Relaxed structures from a DFT study of an adlayer of acac on Ir(100)

They can include metastable forms and reference structures, such as a clean host or a free molecule. Learned potentials proposed many of the starting structures, and made any amorphous part.

A slab (C40H56Ir125O16), relaxed in rev-vdW-DF2 with the first 75 atoms held:
237
Lattice="13.643 0 0 0 13.643 0 0 0 27.5" pbc="T T F"
Ir 0 0 6
Ir 2.729 0 6
Ir 5.457 0 6
Ir 8.186 0 6
Ir 10.914 0 6
Ir 0 2.729 6
Ir 2.729 2.729 6
Ir 5.457 2.729 6
Ir 8.186 2.729 6
Ir 10.914 2.729 6
Ir 0 5.457 6
Ir 2.729 5.457 6
Ir 5.457 5.457 6
Ir 8.186 5.457 6
Ir 10.914 5.457 6
Ir 0 8.186 6
Ir 2.729 8.186 6
Ir 5.457 8.186 6
Ir 8.186 8.186 6
Ir 10.914 8.186 6
Ir 0 10.914 6
Ir 2.729 10.914 6
Ir 5.457 10.914 6
Ir 8.186 10.914 6
Ir 10.914 10.914 6
Ir 1.364 1.364 7.929
Ir 4.093 1.364 7.929
Ir 6.822 1.364 7.929
Ir 9.55 1.364 7.929
Ir 12.279 1.364 7.929
Ir 1.364 4.093 7.929
Ir 4.093 4.093 7.929
Ir 6.822 4.093 7.929
Ir 9.55 4.093 7.929
Ir 12.279 4.093 7.929
Ir 1.364 6.822 7.929
Ir 4.093 6.822 7.929
Ir 6.822 6.822 7.929
Ir 9.55 6.822 7.929
Ir 12.279 6.822 7.929
Ir 1.364 9.55 7.929
Ir 4.093 9.55 7.929
Ir 6.822 9.55 7.929
Ir 9.55 9.55 7.929
Ir 12.279 9.55 7.929
Ir 1.364 12.279 7.929
Ir 4.093 12.279 7.929
Ir 6.822 12.279 7.929
Ir 9.55 12.279 7.929
Ir 12.279 12.279 7.929
Ir 0 0 9.859
Ir 2.729 0 9.859
Ir 5.457 0 9.859
Ir 8.186 0 9.859
Ir 10.914 0 9.859
Ir 0 2.729 9.859
Ir 2.729 2.729 9.859
Ir 5.457 2.729 9.859
Ir 8.186 2.729 9.859
Ir 10.914 2.729 9.859
Ir 0 5.457 9.859
Ir 2.729 5.457 9.859
Ir 5.457 5.457 9.859
Ir 8.186 5.457 9.859
Ir 10.914 5.457 9.859
Ir 0 8.186 9.859
Ir 2.729 8.186 9.859
Ir 5.457 8.186 9.859
Ir 8.186 8.186 9.859
Ir 10.914 8.186 9.859
Ir 0 10.914 9.859
Ir 2.729 10.914 9.859
Ir 5.457 10.914 9.859
Ir 8.186 10.914 9.859
Ir 10.914 10.914 9.859
Ir 12.281 1.341 11.779
Ir 1.374 1.354 11.814
Ir 4.07 1.407 11.846
Ir 6.782 1.357 11.816
Ir 9.558 1.382 11.779
Ir 1.387 4.107 11.802
Ir 4.094 4.088 11.791
Ir 6.808 4.097 11.823
Ir 9.535 4.104 11.773
Ir 12.292 4.103 11.765
Ir 4.112 6.818 11.776
Ir 6.858 6.812 11.818
Ir 12.29 6.826 11.82
Ir 1.36 6.859 11.789
Ir 6.857 9.527 11.809
Ir 9.561 9.509 11.843
Ir 1.342 9.555 11.82
Ir 4.085 9.563 11.803
Ir 1.367 12.291 11.82
Ir 4.078 12.262 11.809
Ir 6.774 12.255 11.803
Ir 9.552 12.279 11.77
Ir 12.259 12.269 11.835
Ir 9.58 6.803 11.885
Ir 12.273 9.583 11.859
Ir 10.902 0.027 13.641
Ir 8.2 2.67 13.622
Ir 10.91 2.71 13.586
Ir 0.065 5.457 13.64
Ir 2.709 5.5 13.606
Ir 5.489 8.194 13.573
Ir 8.188 10.936 13.65
Ir 8.184 13.607 13.603
Ir 0.023 0.038 13.674
Ir 2.671 0.023 13.668
Ir 5.452 2.716 13.668
Ir 13.561 2.743 13.65
Ir 2.661 2.752 13.71
Ir 8.171 5.374 13.694
Ir 10.962 5.465 13.679
Ir 0.085 8.202 13.697
Ir 2.781 8.171 13.705
Ir 10.886 8.176 13.7
Ir 0.019 10.938 13.719
Ir 2.718 10.905 13.667
Ir 5.478 10.898 13.668
Ir 10.9 10.948 13.704
Ir 5.52 13.631 13.667
Ir 8.226 8.14 13.778
Ir 5.519 5.448 13.894
O 11.386 3.982 15.197
O 3.945 6.029 15.189
O 12.253 8.196 15.346
O 4.08 13.549 15.259
C 12.721 3.523 15.477
C 3.716 7.429 15.498
O 5.81 3.101 15.586
C 0.052 4.691 15.622
C 5.059 8.152 15.591
O 10.179 11.257 15.583
C 8.828 11.531 15.595
C 8.479 13.068 15.592
O 10.654 0.34 15.722
O 8.58 2.647 15.694
O 2.174 3.452 15.735
C 6.107 4.438 15.722
C 7.629 4.817 15.67
O 5.275 10.558 15.733
O 13.319 13.566 15.735
O 2.596 10.932 15.756
C 0.196 11.238 15.817
O 8.107 7.927 15.877
H 10.336 6.519 15.995
H 5.798 7.511 16.107
H 7.529 13.181 16.115
C 9.551 0.121 16.285
C 8.366 3.728 16.308
C 1.303 4.195 16.262
H 13.214 5.457 16.253
H 7.713 5.73 16.258
H 0.759 8.259 16.304
C 5.091 9.458 16.303
H 13.295 10.406 16.311
C 13.193 12.481 16.344
H 1.965 0.596 16.362
C 1.572 11.201 16.419
C 4.037 0.39 16.506
H 11.857 1.855 16.523
C 12.375 8.557 16.625
H 8.023 9.79 16.578
H 6.037 1.08 16.692
C 12.622 2.618 16.684
H 2.047 6.774 16.663
H 10.503 9.488 16.727
C 2.933 7.397 16.789
C 8.139 10.86 16.766
H 13.566 2.102 16.901
H 7.146 11.296 16.917
C 2.823 0.735 17.03
H 4.408 4.665 17.034
C 5.482 4.876 17.045
C 9.871 6.719 16.968
C 8.702 7.449 16.954
H 5.78 12.985 17.049
H 2.632 8.403 17.101
C 5.365 0.354 17.182
C 0.065 8.178 17.152
H 5.65 5.936 17.272
C 11.371 9.187 17.31
H 11.427 12.027 17.333
H 0.04 7.131 17.487
H 12.349 3.247 17.552
H 3.554 6.952 17.587
C 12.408 12.459 17.605
C 1.479 4.457 17.735
H 8.75 10.987 17.677
C 9.428 0.378 17.755
C 8.71 3.758 17.764
H 5.945 4.276 17.849
C 4.968 9.527 17.802
H 9.803 3.674 17.883
O 11.767 5.726 17.889
H 6.927 8.108 17.924
C 1.777 11.471 17.884
H 8.413 0.723 17.995
H 2.541 4.542 17.995
H 0.413 8.8 17.98
H 4.029 10.039 18.049
H 12.29 13.47 18.008
H 10.176 1.099 18.105
H 0.914 5.332 18.076
C 10.657 6.27 18.09
H 2.848 11.541 18.102
H 5.309 0.575 18.25
H 8.369 4.684 18.233
C 7.927 7.784 18.209
H 5.789 10.13 18.216
H 1.309 12.421 18.186
H 8.245 2.896 18.266
H 1.07 3.583 18.272
H 4.955 8.54 18.276
H 9.578 13.064 18.289
C 2.467 1.173 18.36
H 12.839 11.79 18.358
H 1.323 10.672 18.492
O 1.282 1.07 18.735
C 11.301 9.528 18.715
H 4.225 2.408 18.796
H 8.411 8.607 18.759
H 7.834 6.925 18.885
O 10.341 10.205 19.137
C 3.468 1.803 19.314
C 10.24 6.423 19.548
H 12.686 8.053 19.584
C 12.335 9.081 19.741
H 13.213 9.749 19.72
H 9.369 5.796 19.79
H 9.977 7.455 19.812
H 3.985 1.023 19.896
H 2.911 2.425 20.026
H 11.082 6.089 20.167
H 11.879 9.175 20.734

A slab (C40H56Ir125O16), relaxed in rev-vdW-DF2 with the first 75 atoms held:
237
Lattice="13.643 0 0 0 13.643 0 0 0 27.5" pbc="T T F"
Ir 0 0 6
Ir 2.729 0 6
Ir 5.457 0 6
Ir 8.186 0 6
Ir 10.914 0 6
Ir 0 2.729 6
Ir 2.729 2.729 6
Ir 5.457 2.729 6
Ir 8.186 2.729 6
Ir 10.914 2.729 6
Ir 0 5.457 6
Ir 2.729 5.457 6
Ir 5.457 5.457 6
Ir 8.186 5.457 6
Ir 10.914 5.457 6
Ir 0 8.186 6
Ir 2.729 8.186 6
Ir 5.457 8.186 6
Ir 8.186 8.186 6
Ir 10.914 8.186 6
Ir 0 10.914 6
Ir 2.729 10.914 6
Ir 5.457 10.914 6
Ir 8.186 10.914 6
Ir 10.914 10.914 6
Ir 1.364 1.364 7.929
Ir 4.093 1.364 7.929
Ir 6.822 1.364 7.929
Ir 9.55 1.364 7.929
Ir 12.279 1.364 7.929
Ir 1.364 4.093 7.929
Ir 4.093 4.093 7.929
Ir 6.822 4.093 7.929
Ir 9.55 4.093 7.929
Ir 12.279 4.093 7.929
Ir 1.364 6.822 7.929
Ir 4.093 6.822 7.929
Ir 6.822 6.822 7.929
Ir 9.55 6.822 7.929
Ir 12.279 6.822 7.929
Ir 1.364 9.55 7.929
Ir 4.093 9.55 7.929
Ir 6.822 9.55 7.929
Ir 9.55 9.55 7.929
Ir 12.279 9.55 7.929
Ir 1.364 12.279 7.929
Ir 4.093 12.279 7.929
Ir 6.822 12.279 7.929
Ir 9.55 12.279 7.929
Ir 12.279 12.279 7.929
Ir 0 0 9.859
Ir 2.729 0 9.859
Ir 5.457 0 9.859
Ir 8.186 0 9.859
Ir 10.914 0 9.859
Ir 0 2.729 9.859
Ir 2.729 2.729 9.859
Ir 5.457 2.729 9.859
Ir 8.186 2.729 9.859
Ir 10.914 2.729 9.859
Ir 0 5.457 9.859
Ir 2.729 5.457 9.859
Ir 5.457 5.457 9.859
Ir 8.186 5.457 9.859
Ir 10.914 5.457 9.859
Ir 0 8.186 9.859
Ir 2.729 8.186 9.859
Ir 5.457 8.186 9.859
Ir 8.186 8.186 9.859
Ir 10.914 8.186 9.859
Ir 0 10.914 9.859
Ir 2.729 10.914 9.859
Ir 5.457 10.914 9.859
Ir 8.186 10.914 9.859
Ir 10.914 10.914 9.859
Ir 1.364 1.359 11.827
Ir 4.088 1.371 11.795
Ir 6.83 1.386 11.771
Ir 9.558 1.356 11.78
Ir 12.277 1.366 11.816
Ir 1.357 4.071 11.795
Ir 4.09 4.119 11.814
Ir 6.818 4.107 11.767
Ir 9.576 4.1 11.769
Ir 1.352 6.769 11.826
Ir 4.127 6.826 11.81
Ir 6.83 6.806 11.841
Ir 9.568 6.846 11.816
Ir 12.273 6.839 11.819
Ir 4.122 9.543 11.803
Ir 6.817 9.535 11.824
Ir 12.24 9.541 11.83
Ir 1.354 9.564 11.781
Ir 1.345 12.269 11.81
Ir 4.042 12.275 11.802
Ir 6.82 12.28 11.769
Ir 9.522 12.269 11.826
Ir 12.26 12.277 11.809
Ir 12.329 4.076 11.878
Ir 9.55 9.58 11.868
Ir 8.168 0.024 13.637
Ir 5.489 2.678 13.618
Ir 8.193 2.69 13.577
Ir 2.762 2.774 13.612
Ir 10.924 5.47 13.63
Ir 2.768 8.226 13.564
Ir 8.196 8.175 13.622
Ir 13.632 10.88 13.643
Ir 5.451 10.95 13.645
Ir 5.457 13.616 13.592
Ir 10.902 0.048 13.651
Ir 10.859 2.777 13.712
Ir 5.47 5.401 13.674
Ir 8.215 5.505 13.662
Ir 0.067 8.182 13.66
Ir 2.743 10.92 13.659
Ir 8.158 10.928 13.723
Ir 10.916 10.953 13.717
Ir 2.733 13.64 13.666
Ir 13.626 13.608 13.656
Ir 0.07 2.626 13.78
Ir 13.593 5.459 13.758
Ir 5.522 8.164 13.762
Ir 10.888 8.224 13.788
Ir 2.832 5.509 13.876
O 8.536 3.998 15.156
O 1.316 6.151 15.184
O 3.194 3.192 15.527
C 9.892 3.647 15.488
C 1.054 7.536 15.45
C 10.677 4.934 15.641
C 2.388 8.255 15.591
O 7.394 11.229 15.611
C 6.057 11.55 15.602
C 5.719 13.106 15.584
O 7.908 0.338 15.722
O 2.545 0.46 15.692
O 5.871 2.694 15.701
C 3.466 4.535 15.695
C 4.989 4.894 15.666
O 2.52 10.656 15.72
O 13.487 10.807 15.712
O 10.549 13.588 15.709
O 13.254 13.564 15.722
C 0.647 2.06 15.834
C 11.119 11.267 15.799
O 13.04 4.731 15.904
O 5.398 8.028 15.851
O 10.877 8.003 15.932
H 7.708 6.757 16.015
H 3.116 7.605 16.105
H 4.757 13.239 16.094
H 10.028 5.661 16.165
H 5.101 5.81 16.245
C 6.795 0.144 16.276
C 1.937 1.386 16.293
C 5.712 3.793 16.299
C 2.39 9.555 16.299
H 10.583 10.422 16.298
C 10.455 12.496 16.316
C 13.405 1.002 16.371
H 9.109 1.892 16.433
H 0.549 2.978 16.427
C 11.914 4.758 16.427
H 12.802 7.183 16.367
H 8.629 9.362 16.424
C 12.488 11.16 16.375
C 0.123 7.618 16.63
H 5.167 9.864 16.601
C 9.812 2.698 16.662
C 5.308 10.934 16.764
H 10.785 2.237 16.853
C 6.005 7.604 16.938
H 13.586 8.666 16.895
H 4.332 11.419 16.872
H 1.754 4.779 17.021
C 2.833 4.974 17.018
C 7.222 6.957 16.979
C 10.393 8.362 17.089
H 2.996 6.04 17.222
C 9.264 9.146 17.29
H 8.676 11.986 17.255
H 0.551 7.089 17.503
H 9.475 3.252 17.557
C 9.628 12.468 17.552
C 6.672 0.406 17.747
C 2.386 1.588 17.722
H 3.472 1.755 17.717
C 6.13 3.86 17.734
H 5.906 11.061 17.679
H 11.83 0.728 17.824
C 12.882 1.037 17.78
H 7.23 3.92 17.782
H 3.308 4.401 17.833
C 2.302 9.619 17.8
C 11.854 4.59 17.928
H 4.125 7.988 17.866
C 12.74 11.317 17.852
H 9.428 13.483 17.912
H 5.658 0.751 17.987
O 8.909 5.686 17.964
H 11.727 6.934 17.956
H 0.103 11.729 18
H 7.419 1.132 18.091
C 7.917 6.44 18.121
H 1.533 10.347 18.082
H 13.002 2.028 18.227
H 1.89 2.437 18.205
H 11.849 3.518 18.161
H 5.715 4.744 18.229
C 5.158 7.825 18.173
H 3.258 9.99 18.2
H 2.193 0.671 18.305
H 5.811 2.951 18.262
H 10.935 5.012 18.349
C 11.161 7.804 18.271
H 2.073 8.649 18.253
H 12.7 10.325 18.331
H 10.054 11.841 18.343
H 6.824 13.094 18.282
H 13.46 0.327 18.395
H 12.755 5.027 18.383
H 12.008 11.956 18.351
C 8.739 9.622 18.55
O 7.565 10.033 18.638
H 11.884 8.529 18.674
H 5.51 8.713 18.721
H 5.177 6.965 18.852
H 10.491 7.499 19.079
C 7.542 6.731 19.57
H 7.193 7.755 19.743
H 10.639 9.923 19.67
C 9.569 9.742 19.831
H 6.755 6.038 19.907
H 8.431 6.525 20.181
H 9.476 8.831 20.441
H 9.136 10.568 20.412

A slab (C50H70Ir125O20), relaxed in rev-vdW-DF2 with the first 75 atoms held:
265
Lattice="13.643 0 0 0 13.643 0 0 0 27.5" pbc="T T F"
Ir 0 0 6
Ir 2.729 0 6
Ir 5.457 0 6
Ir 8.186 0 6
Ir 10.914 0 6
Ir 0 2.729 6
Ir 2.729 2.729 6
Ir 5.457 2.729 6
Ir 8.186 2.729 6
Ir 10.914 2.729 6
Ir 0 5.457 6
Ir 2.729 5.457 6
Ir 5.457 5.457 6
Ir 8.186 5.457 6
Ir 10.914 5.457 6
Ir 0 8.186 6
Ir 2.729 8.186 6
Ir 5.457 8.186 6
Ir 8.186 8.186 6
Ir 10.914 8.186 6
Ir 0 10.914 6
Ir 2.729 10.914 6
Ir 5.457 10.914 6
Ir 8.186 10.914 6
Ir 10.914 10.914 6
Ir 1.364 1.364 7.929
Ir 4.093 1.364 7.929
Ir 6.822 1.364 7.929
Ir 9.55 1.364 7.929
Ir 12.279 1.364 7.929
Ir 1.364 4.093 7.929
Ir 4.093 4.093 7.929
Ir 6.822 4.093 7.929
Ir 9.55 4.093 7.929
Ir 12.279 4.093 7.929
Ir 1.364 6.822 7.929
Ir 4.093 6.822 7.929
Ir 6.822 6.822 7.929
Ir 9.55 6.822 7.929
Ir 12.279 6.822 7.929
Ir 1.364 9.55 7.929
Ir 4.093 9.55 7.929
Ir 6.822 9.55 7.929
Ir 9.55 9.55 7.929
Ir 12.279 9.55 7.929
Ir 1.364 12.279 7.929
Ir 4.093 12.279 7.929
Ir 6.822 12.279 7.929
Ir 9.55 12.279 7.929
Ir 12.279 12.279 7.929
Ir 0 0 9.859
Ir 2.729 0 9.859
Ir 5.457 0 9.859
Ir 8.186 0 9.859
Ir 10.914 0 9.859
Ir 0 2.729 9.859
Ir 2.729 2.729 9.859
Ir 5.457 2.729 9.859
Ir 8.186 2.729 9.859
Ir 10.914 2.729 9.859
Ir 0 5.457 9.859
Ir 2.729 5.457 9.859
Ir 5.457 5.457 9.859
Ir 8.186 5.457 9.859
Ir 10.914 5.457 9.859
Ir 0 8.186 9.859
Ir 2.729 8.186 9.859
Ir 5.457 8.186 9.859
Ir 8.186 8.186 9.859
Ir 10.914 8.186 9.859
Ir 0 10.914 9.859
Ir 2.729 10.914 9.859
Ir 5.457 10.914 9.859
Ir 8.186 10.914 9.859
Ir 10.914 10.914 9.859
Ir 1.393 1.343 11.788
Ir 12.256 1.335 11.78
Ir 6.818 1.417 11.818
Ir 9.538 1.372 11.778
Ir 1.341 4.064 11.78
Ir 4.122 4.072 11.788
Ir 9.547 4.146 11.818
Ir 12.267 4.101 11.778
Ir 1.352 6.829 11.778
Ir 4.07 6.792 11.78
Ir 6.851 6.8 11.788
Ir 12.275 6.875 11.818
Ir 6.799 9.521 11.78
Ir 9.579 9.529 11.788
Ir 1.361 9.603 11.818
Ir 4.081 9.558 11.778
Ir 9.527 12.249 11.78
Ir 4.09 12.332 11.818
Ir 6.81 12.287 11.778
Ir 12.308 12.258 11.788
Ir 4.129 1.388 11.877
Ir 6.857 4.117 11.877
Ir 9.586 6.845 11.877
Ir 12.315 9.574 11.877
Ir 1.4 12.303 11.877
Ir 8.168 0.02 13.574
Ir 2.711 2.7 13.621
Ir 10.897 2.749 13.574
Ir 5.439 5.428 13.621
Ir 13.625 5.478 13.574
Ir 2.711 8.206 13.574
Ir 8.168 8.157 13.621
Ir 5.44 10.935 13.574
Ir 10.896 10.885 13.621
Ir 13.625 13.614 13.621
Ir 5.498 0.003 13.702
Ir 10.892 0.062 13.746
Ir 8.226 2.731 13.702
Ir 13.621 2.791 13.746
Ir 2.706 5.52 13.746
Ir 10.955 5.46 13.702
Ir 0.041 8.189 13.702
Ir 5.435 8.248 13.746
Ir 2.769 10.917 13.702
Ir 8.164 10.977 13.746
Ir 2.757 0.066 13.779
Ir 5.485 2.795 13.779
Ir 8.214 5.523 13.78
Ir 10.942 8.252 13.779
Ir 0.028 10.98 13.779
O 13.088 1.213 15.148
O 2.173 3.942 15.148
O 4.902 6.671 15.148
O 7.63 9.399 15.148
O 10.359 12.128 15.147
C 11.715 0.961 15.481
C 0.801 3.69 15.481
C 3.529 6.419 15.482
C 6.258 9.147 15.481
C 8.987 11.876 15.481
C 11 2.288 15.587
C 0.085 5.017 15.587
C 2.814 7.746 15.587
C 5.543 10.474 15.587
C 8.271 13.203 15.587
O 2.976 0.137 15.808
O 8.627 2.56 15.805
O 5.704 2.865 15.808
O 11.355 5.288 15.805
O 8.432 5.595 15.808
O 0.441 8.018 15.805
O 11.161 8.32 15.808
O 3.17 10.746 15.805
O 0.246 11.056 15.808
O 5.899 13.474 15.805
H 8.947 0.254 16.11
H 11.675 2.982 16.11
H 0.761 5.711 16.111
H 3.489 8.44 16.11
H 6.218 11.168 16.11
C 9.726 2.299 16.35
C 12.454 5.026 16.35
C 1.54 7.757 16.35
C 4.269 10.484 16.35
C 6.998 13.213 16.35
H 1.274 1.859 16.483
H 4.001 4.588 16.485
H 6.73 7.316 16.484
H 9.459 10.044 16.483
H 12.187 12.773 16.484
H 3.246 2.647 16.6
H 5.973 5.375 16.6
H 8.703 8.104 16.601
H 11.432 10.831 16.599
H 0.517 13.565 16.602
C 11.671 0.065 16.682
C 0.758 2.794 16.682
C 3.485 5.523 16.683
C 6.214 8.251 16.682
C 8.943 10.979 16.682
C 3.347 0.586 16.991
H 13.389 2.515 16.962
C 6.075 3.314 16.991
H 2.473 5.246 16.963
C 8.803 6.043 16.991
H 5.202 7.973 16.963
C 11.533 8.769 16.991
H 7.931 10.702 16.963
C 0.618 11.504 16.991
H 10.659 13.43 16.962
H 7.214 1.626 17.385
C 3.363 1.903 17.384
H 9.943 4.356 17.386
C 6.09 4.632 17.383
H 12.671 7.081 17.385
C 8.819 7.361 17.384
H 1.756 9.815 17.384
C 11.548 10.087 17.382
H 4.486 12.54 17.385
C 0.634 12.821 17.384
H 12.142 0.569 17.537
H 1.229 3.298 17.537
H 3.957 6.028 17.538
H 6.686 8.755 17.537
H 9.415 11.484 17.537
C 9.769 2.005 17.836
C 12.497 4.732 17.836
C 1.583 7.464 17.837
C 4.311 10.191 17.836
C 7.04 12.919 17.836
C 6.442 2.195 17.904
C 9.17 4.923 17.904
C 11.9 7.65 17.904
C 0.985 10.383 17.903
C 3.714 13.109 17.904
H 9.654 0.929 18.021
H 5.574 1.546 18.043
H 12.383 3.656 18.021
H 8.302 4.274 18.041
H 1.468 6.388 18.023
H 11.032 7.002 18.044
H 4.197 9.114 18.021
H 0.116 9.735 18.041
H 6.925 11.843 18.021
H 2.846 12.461 18.043
H 10.744 2.272 18.263
H 13.472 5 18.263
H 2.558 7.731 18.264
H 5.286 10.458 18.263
H 8.016 13.186 18.263
H 8.973 2.517 18.374
H 11.701 5.243 18.374
H 0.787 7.977 18.373
H 3.515 10.702 18.374
H 6.245 13.431 18.374
C 3.295 2.468 18.723
C 6.023 5.197 18.723
C 8.752 7.926 18.723
C 11.482 10.652 18.722
C 0.566 13.386 18.724
O 0.326 0.96 18.844
O 3.055 3.686 18.842
O 5.784 6.415 18.841
O 8.513 9.144 18.842
O 11.244 11.87 18.84
H 6.83 2.51 18.873
H 9.555 5.238 18.874
H 12.288 7.966 18.872
H 1.371 10.697 18.873
H 4.102 13.424 18.873
C 3.437 1.686 20.022
C 6.164 4.415 20.021
C 8.893 7.145 20.022
C 11.622 9.87 20.021
C 0.707 12.603 20.023
H 2.709 0.868 20.086
H 5.436 3.597 20.085
H 8.164 6.328 20.086
H 10.895 9.052 20.084
H 13.622 11.786 20.086
H 4.447 1.265 20.152
H 7.174 3.994 20.152
H 9.903 6.722 20.152
H 12.632 9.449 20.152
H 1.717 12.181 20.153
H 3.245 2.39 20.841
H 5.972 5.119 20.84
H 8.702 7.849 20.841
H 11.43 10.574 20.839
H 0.515 13.306 20.842
